Simulation summary

Compound  Space group  Method  HSE06 hole complexity factor  HSE06 hole effective mass along the lightest direction [m_e]  Largest eigenvalue of the HSE06 hole effective mass tensor [m_e]  HSE06 minimum direct VB1–VB2 splitting near the VBM [eV]  Assured p-type complexity factor at the HSE06 level  Assured hole density-of-states effective mass (HSE06) [m_e]
Cu2In2Te3S  C2  DFT-HSE06  0.8  0.33  0.86  0.07  0.8  0.43
TlTaSe3  Pnma  DFT-HSE06  2.5  0.84  3.29  0.00  2.5  2.40
In7GaAs8  F-43m  DFT-HSE06  1.7  0.46  0.46  0.00  1.7  0.67
ZnGeAsP  Cc  DFT-HSE06  1.0  0.29  0.42  0.03  1.0  0.35
Cd3BeSe4  I-42m  DFT-HSE06  0.8  0.70  0.81  0.06  0.8  0.64
SiTe  Cmc21  DFT-HSE06  2.9  0.31  2.16  0.44  2.8  1.24
AgInS2  Pna2_1  DFT-HSE06  1.2  0.66  1.83  0.02  1.2  1.31
NaCl-type BaPo  -  DFT-HSE06  1.9  0.38  0.38  0.00  1.9  0.58
BaAg2Te2  Pnma  DFT-HSE06  1.1  0.22  0.90  0.15  1.1  0.47
orthorhombic MgGeN2  -  DFT-HSE06  1.8  0.46  3.08  0.05  1.8  1.52
AgIn2SbTe2  I-4m2  DFT-HSE06  0.6  0.40  0.48  0.07  0.6  0.30
β-SiC  -  DFT-HSE06  8.5  0.68  0.68  0.00  8.5  2.83
HgCd2Te3  Cc  DFT-HSE06  1.8  0.46  0.48  0.00  1.8  0.70
Zn8Te7S  F-43m  DFT-HSE06  2.0  0.47  0.47  0.00  2.0  0.74
Ge8Te7Se  R3m  DFT-HSE06  9.4  0.20  0.29  0.12  5.6  0.96
CdBe2Se3  Fdd2  DFT-HSE06  1.1  0.37  1.49  0.04  1.1  0.66
ZnInAsTe  R3m  DFT-HSE06  1.4  0.49  0.51  0.03  1.4  0.61
chalcopyrite-type ZnSnP2  -  DFT-HSE06  1.9  0.47  0.51  0.01  1.9  0.75
Ag3SnP7  P2_1/m  DFT-HSE06  2.4  0.34  1.38  0.06  2.4  1.15